DFT results

Task: estimate the DFT (LDA) result for MgCdO$_{2}$ in Pmmn, #59.
Answer: hole mass (harmonic mean over directions) 1.294 m_e